α-quartz SiO<sub>2</sub>(10-10) with 7.6 vicinal ≡Si-OH per nm², C atom (in C2H6Al; bonded to 3 H and Al; one of 2 alike) of the adsorbed product of the step O-H* + AlMe3 → O-AlMe2* + CH4, surface coverage 0.76 nm⁻² by HSE06 ΔSCF on r²SCAN+rVV10 geometries (remark: not checked against measurements; the product may have lower forms) → C 1s BE shift from the vapor-phase AlMe3 value for C with bonds to 3 H and Al -0.87 eV
alpha-quartz GeO2 [P3121], Si on Ge's site next to Y on Ge's site, charge -1, C1 symmetry, local vibrational mode: the 2nd highest of 7, in a phonon gap by PBEsol at r²SCAN's lattice (remark: its lab check passed, but had no case like this; the structure may be metastable in r2SCAN) → harmonic vibrational frequency 667 cm⁻¹
adsorbate-free Rh(111), band of the wag of NH2 bonded to N and Rh (mixed with the bend of NH bonded to N and two Rh; one mode per cell) at the reacting site after the step N2H4 → NHNH2* + H* (N2H4 dissociates at a bond to H), A<sub>cell</sub> = 1.0 nm² by r²SCAN+rVV10 (remark: such values missed their lab check in r2SCAN+rVV10; the product may have lower forms) → harmonic frequency 1048 cm⁻¹, ν̃_harm with H replaced by ²H 768 cm⁻¹
cubic GaSb [F-43m], Te_Sb at the Sb core of the 30° Shockley partial dislocation, Burgers vector 1/6⟨112⟩, line along ⟨110⟩, glide plane (111), core structure: glide set, with its core atoms paired along the line, one defect per 17.3 Å of line by DFT-r2SCAN (remark: this method missed its lab check in Si; includes the potential of a charged line, which depends on the cell) → dislocation binding energy for a Fermi level 0.09 eV above the valence band maximum, positive if attractive 0.19 eV, dislocation binding energy for a Fermi level 0.36 eV above the valence band maximum, positive if attractive 0.73 eV
hydroxyl-terminated beta-Ga<sub>2</sub>O<sub>3</sub> (010) surface carrying 5.8 OH/nm² at terminal sites and 5.8 OH/nm² at bridging sites, Hf atom (in C11H25HfN3; bonded to 3 N and 5 C, and to O of the surface) of reacted HfCp(NMe2)3 (turned into C11H25HfN3 (with H2 from the slab, on O)), surface coverage 0.73 nm⁻² by PBEsol ΔSCF on r²SCAN+rVV10 geometries (remark: its lab check passed, but had no case like this; its calibration, in a metal, may not carry over; other products may be lower; less sure for a transition metal in a compound) → Hf 4f7/2 core-level binding energy (CLBE, from the surface's pre-adsorption vacuum level, aligned to one measured peak) 20.81 eV
reaction CNH* → CN* + H* on Si-terminated IrSi(011) (axes b < a < c) precovered with 15.3 Si per nm², lateral cell area: 1.57 nm² by optB88-vdW//rev-vdW-DF2 (remark: the same calculation in rev-vdW-DF2 missed its lab check on clean surfaces' barriers; the barrier may be far too high, as the path may not begin at the reactant's lowest pose; the layer is metastable) → E<sub>TS</sub>(covered) − E<sub>TS</sub>(clean), both relative to the gas phase -0.23 eV
reaction Ru(CH3)Cp(CO)2* → Ru(CH2)Cp(CO)2* + H* on Ru(0001) precovered with 6.3 CH3 per nm², lateral cell area: 1.59 nm² by harmonic transition-state theory on r²SCAN+rVV10//rev-vdW-DF2 (remark: the same calculation in rev-vdW-DF2 missed its lab check on clean surfaces' barriers; the layer rearranges into a higher form than its reference, and a lower one may exist; the barrier may be too high, as the path starts above the reactants' lowest state; the search may have missed a lower arrangement of the layer; may be too fast, as any rise to the separated fragments isn't counted) → lg(k<sub>fwd</sub>/s⁻¹) at 200 °C 6.6, lg(k<sub>fwd</sub>/s⁻¹) at 300 °C 7.7, lg(k<sub>fwd</sub>/s⁻¹) at 400 °C 8.5
the gas-phase oxidative addition Ru(Me-amd)2(CO) + HI → RuH(Me-amd)2I(CO), Me-amd: N,N'-dimethylacetamidinate by transition-state theory with Eckart tunneling on ωB97M-V//ωB97X-D3(BJ) (remark: this method missed its lab check on rates; in ωB97M-V at 300 °C it's limited by collisions, so only an upper bound; overstated, as the saddle lies below the reactants; may be far slower at low pressure) → log₁₀ reaction probability per collision (100 °C, high-pressure limit) 0.0, log₁₀ reaction probability per collision (200 °C, high-pressure limit) 0.0, log₁₀ reaction probability per collision (300 °C, high-pressure limit) -0.2, log₁₀ reaction probability per collision (400 °C, high-pressure limit) -0.5
a CuInP2S6-type monolayer of AgScP2S6, relaxed from a polar start, dipole pointing up by r²SCAN+rVV10 (remark: not checked against measurements; it has no polar well) → distance between the top and bottom atomic planes 3.34 angstrom, electrostatic potential offset of the upper vacuum from the lower vacuum 0.001 V
amorphous Ga-Zn oxide (Ga:Zn = 5:1), O atom (bonded to 2 Ga and 1 Zn; to 3 Ga and 1 Zn without the defect; 2.91 Å from the defect) at an O vacancy (charge 0; the missing O was bonded to 2 Ga and 1 Zn; nearest metals Zn at 1.6 Å, Ga at 1.7 Å, Ga at 1.7 Å, Ga at 3.2 Å and Ga at 3.7 Å) by DFT-r2SCAN (remark: such values missed their lab check; a learned potential made the glass) → ¹⁷O quadrupole coupling constant (C_Q) 4.38 MHz, η (EFG) 0.88
h-BN-like ZnO with 25% Mn substitution on the cation sublattice, layers constrained to be planar, zero pressure, one Zn<sub>36</sub>Mn<sub>12</sub>O<sub>48</sub> SQS by DFT-r2SCAN (remark: not checked against measurements; an electronic state is unsure; a structure has almost no gap, so the k-mesh may be too coarse; sensitive to the k-mesh or electronic state) → E − E<sub>wz</sub> 91.6 meV per formula unit
β-Si<sub>3</sub>N<sub>4</sub>, hafnium-vacancy pair (Hf<sub>Si</sub>–V<sub>N</sub>), charge 0, spin 1/2, on the N site with 3 Si at a mean 1.73 Å, about Cs symmetry, nucleus: N with 3 Si at 1.73 to 1.74 Å, 5.29 Å from the atom with the most spin, mean of 2 alike by DFT-HSE06 → PAW-sphere p spin population of the atom 0.001 electrons
TiN(111), with a full layer of O in the places of the next N, band of the symmetric Ti-O stretch of O bonded to three Ti (the lower in wavenumber of 2 such; 11 modes per cell), A<sub>cell</sub> = 0.9 nm² by DFT-PBEsol (remark: an idealized termination) → average interatomic distance in the bonds that stretch 1.958 angstrom
gaseous Mo(OSiH2OSiH2N(CH3)2)(N(CH3)2)3 by ωB97M-V//ωB97X-D3(BJ) → multiplicity of the electronic ground state 1
formation of [Hg(NH<sub>2</sub>OH)(OH)(H<sub>2</sub>O)<sub>2</sub>]⁺(aq) from [Hg(NH<sub>2</sub>OH)(H<sub>2</sub>O)<sub>5</sub>]²⁺(aq) with release of H⁺ and 2 H<sub>2</sub>O into solution, ligand, in any protonation state: hydroxylamine by LC-ωPBE-D3(BJ)/SMD//B3LYP-D4 with no outer waters and a literature proton hydration energy (remark: the same calculation in ωB97M-V/SMD missed its lab check; the method's mean absolute error on like measurements is 4.1 log units) → −log₁₀ K<sub>a</sub> (T = 25 °C) -2.0
bixbyite In<sub>2</sub>O<sub>3</sub> [Ia-3], palladium incorporated on the indium sublattice (Pd<sub>In</sub>), In site with O coordination number 6 and average bond distance 2.18 Å, supercell moment 0 μB for charge +1, 1 μB for charge 0 by DFT-r2SCAN (remark: one charge would lose its carrier to a band; the host also self-traps holes; such values missed their lab check) → emission linewidth at 0 K for hole capture by the 0 charge state 0.48 eV
amorphous In-Ga-Zn oxide (In:Ga:Zn = 1:3:6), In atom (neighbours O at 2.02, 2.13, 2.14, 2.23 and 2.29 Å; nearest metal Zn at 3.00 Å; 4.92 Å from the defect) at an O vacancy with one H 2.4 Å away (charge 0; as H on metal; the missing O was bonded to 1 Ga and 2 Zn; the metals nearest to the vacant site are Zn at 1.6 Å, Ga at 1.8 Å, Ga at 2.7 Å, Zn at 2.9 Å and Zn at 3.4 Å) by HSE06 on r²SCAN geometries (remark: a learned potential made the glass; this form is never the stable one in HSE06) → atomic s spin population ρ<sub>s</sub> in the PAW sphere 0.002 electrons, atomic p spin population (PAW sphere) 0.002 electrons, net spin of d character in the atom's projector augmented-wave sphere 0.001 electrons
amorphous InGaZnO_x (In/Ga/Zn molar ratio 3/2/1), O atom (neighbours Ga at 1.82 Å (which has 4 O), Zn at 1.95 Å (4 O), Ga at 1.98 Å (5 O)), defect-free, melt-quenched sample 6, broadened by 1 eV, energy scale aligned to the experimental peak of ZnO by r²SCAN with half a core hole (remark: such values missed their lab check; a learned potential made the glass) → O K-edge absorption onset at a cross section of 0.25 Mb 532.36 eV, O K-edge XAS intensity-weighted average energy (IWAE, 528–548 eV) 538.95 eV, position of the 1st of 3 absorption peaks at the O K edge 536.2 eV, O K-edge absorption peak energy (2nd of 3 peaks) 540.3 eV, photon energy at the 3rd of 3 O K-edge absorption maxima 545.9 eV
surface Al(C<sub>2</sub>H<sub>5</sub>)<sub>3</sub> splitting into Al(C<sub>2</sub>H<sub>5</sub>)<sub>2</sub> and C<sub>2</sub>H<sub>5</sub>, all adsorbed, on Al/Sc-terminated Al<sub>3</sub>Sc(111) precovered with 2.5 acac per nm², 2.03 nm² cell, acac: acetylacetonate by harmonic transition-state theory on rev-vdW-DF2 (remark: this method missed its lab check on clean surfaces' barriers; the layer rearranges into a higher form than its reference, and a lower one may exist; may be too fast, as any rise to the separated fragments isn't counted) → lg(k<sub>fwd</sub>/s⁻¹) at 200 °C 5.6, lg(k<sub>fwd</sub>/s⁻¹) at 300 °C 6.8, lg(k<sub>fwd</sub>/s⁻¹) at 400 °C 7.6
reaction NiCp(NO)* + H* → Ni(NO)* + CpH* on Ni(111) by harmonic transition-state theory on RPBE//rev-vdW-DF2 (remark: a ligand is bound by another atom than usual; the path's real top is probably higher; only an estimate, as no saddle converged) → log10 of the reverse rate coefficient in s⁻¹ per surface site at 300 °C, for unit coverages of the reacting species 6.5
Si<sub>0.5</sub>Ge<sub>0.5</sub>(100)-(2×1):F (one F per dimer atom), etch step (*Ge)(*Si)(*SiF)GeF + HF(g) → (*Ge)(*SiF)GeF2 + *SiH (HF breaking the Ge-Si back bond), Ge bound before reaction to one F (1.75 Å), two Si (2.40 and 2.47 Å) and another Ge (2.44 Å), of which the 2.40 Å bond breaks, 1.22 nm² in-plane cell by transition-state theory on HSE06-D3(BJ)//r²SCAN+rVV10 with a ωB97M-V cluster correction (remark: r2SCAN+rVV10 missed its lab check on barriers; one random arrangement of the alloy) → log10 of the elementary-step rate per free surface site in s⁻¹ from the gas at p = 1 Torr and T = 25 °C -22.3, log10 of the elementary-step rate per free surface site in s⁻¹ from the gas at p = 1 Torr and T = 250 °C -11.5, log10 of the elementary-step rate per free surface site in s⁻¹ from the gas at p = 1 Torr and T = 600 °C -5.7, log10 of the rate constant in s⁻¹ for passage from the adsorbed state through the TS at 25 °C -20.2, log10 of the rate constant in s⁻¹ for passage from the adsorbed state through the TS at 250 °C -6.1, log10 of the rate constant in s⁻¹ for passage from the adsorbed state through the TS at 600 °C 1.4
amorphous InGaZnO_x (In/Ga/Zn molar ratio 2/1/3), Zn atom (bonded to 4 O at 1.92 to 2.04 Å), defect-free quenched configuration #6 by LAK on r²SCAN geometries (remark: such values missed their lab check; a learned potential made the glass) → ⁶⁷Zn quadrupole coupling constant (C_Q) -17.2 MHz
the reaction Co(tmeda)Cl2* → Co(CH3N(CH3)CH2CHN(CH3)CH3)Cl2* + H* on Si-terminated CoSi2(111) precovered with 6.1 Co per nm², 1.49 nm² cell, tmeda: tetramethylethylenediamine by harmonic transition-state theory on optB88-vdW//rev-vdW-DF2 (remark: the same calculation in rev-vdW-DF2 missed its lab check on clean surfaces' barriers; the barrier may be too high, as the path starts above the reactants' lowest state; may be too fast, as any rise to the separated fragments isn't counted) → log10 of the reactive sticking coefficient at 300 °C 0.0
delta-ZnCl<sub>2</sub> (100), reaction Zn(PEt3)* + 2 Cl* → Zn vacancy + ZnCl2(PEt3)(g) at a top Zn atom (originally bonded to 4 Cl), A = 1.82 nm² per surface cell by HSE06-D3(BJ)//r²SCAN+rVV10 (remark: not checked against measurements) → etch product desorption energy 2.69 eV
monoclinic InGaZnO<sub>4</sub> [P2/m], lithium-nitrogen pair (Li<sub>Zn</sub>–N<sub>O</sub>), ordered cation arrangement, at the O site with 2 Ga and 2 Zn nearest neighbours, mean distance 2.03 Å, net magnetization 2 μB in charge state +2 and 1 μB in charge state +1, metastable structure in charge state +1 by HISS (remark: one charge is never the lowest (negative U); one vibration describes it poorly; such barriers missed their lab check, and real ones can be far lower) → ΔE<sub>b</sub> for electron capture, q = +2 (classical, from potential energy curves along the configuration coordinate) 0.08 eV, Marcus barrier for conduction-band electron capture by the +2 charge state 0.05 eV, classical activation energy for hole capture at charge +1, from the CC diagram 0.01 eV, Marcus barrier for valence-band hole capture by the +1 charge state 0.00 eV
gas-phase ligand exchange Ta((CH3)3CN)(N(CH3)2)3 + SiH2Cl2 → Ta((CH3)3CN)(N(CH3)2)2Cl + SiH2ClN(CH3)2 by ωB97M-V//ωB97X-D3(BJ) → Eckart tunnelling factor κ at 100 °C for the highest TS 1, Eckart tunnelling factor κ at 200 °C for the highest TS 1, Eckart tunnelling factor κ at 300 °C for the highest TS 1, Eckart tunnelling factor κ at 400 °C for the highest TS 1
amorphous InZnO_x (In/Zn = 5/1), 60 In atoms, defect-free quenched configuration #4 by LAK on r²SCAN geometries (remark: such values missed their lab check, which had only other elements; a learned potential made the glass) → avg. ¹¹⁵In QCC magnitude (C_Q, all sites) 186 MHz, mean absolute ¹¹⁵In quadrupolar coupling constant C_Q over the 3 sites coordinated by 4 O atoms 257 MHz, mean absolute ¹¹⁵In quadrupolar coupling constant C_Q over the 22 sites coordinated by 5 O atoms 205 MHz, mean absolute ¹¹⁵In quadrupolar coupling constant C_Q over the 35 sites coordinated by 6 O atoms 168 MHz
single Bi adatom at a triangular-microfacet step edge (B step) on the (111) face of Au by r²SCAN+rVV10 (remark: this method missed its lab check on metal adatoms) → adatom binding energy at the foot of the step, relative to the free atom (negative if bound) -3.466 eV
amorphous InGaO_x (In/Ga = 1/5), Ga atom (bonded to 5 O at 1.84 to 2.18 Å), defect-free quenched configuration #8 by LAK on r²SCAN geometries (remark: such values missed their lab check; a learned potential made the glass; the sign means little, as η is near 1) → ⁷¹Ga quadrupole coupling C_Q (eQV_zz/h) 17.2 MHz
H-terminated Si(100)-(2×1) (one H per dimer atom), band of the bend of SiH bonded to three Si (6 modes per cell) at the reacting site after the step Si-H* + Mo(NtBu)2(NMe2)2 → Si-Mo(NtBu)2(NMe2)* + HNMe2, A<sub>cell</sub> = 1.2 nm² by r²SCAN+rVV10 (remark: the product may have lower forms) → intensity-weighted mean harmonic frequency 630 cm⁻¹, ν̃_harm with H replaced by ²H 464 cm⁻¹
adsorbate-free Mo(110), band of the antisymmetric C-H stretch of CH3 bonded to three Mo (one mode per cell) at the reacting site after the step GaMe3 → GaMe2* + Me*, A<sub>cell</sub> = 1.1 nm² by r²SCAN+rVV10 (remark: the product may have lower forms) → average interatomic distance in the bonds that stretch 1.123 angstrom, longitudinal interatomic force constant (Cartesian IFC) of the bond 23.2 eV/Å²
amorphous GaZnO_x (Ga/Zn = 1/5), Zn atom (neighbours O at 1.94, 1.97, 2.01 and 2.03 Å; nearest metal Zn at 2.81 Å), defect-free quenched configuration #5 by DFT-r2SCAN (remark: not checked against measurements; a learned potential made the glass) → initial-state ΔBE(Zn 1s) vs. the Zn mean in the defect-free film 0.16 eV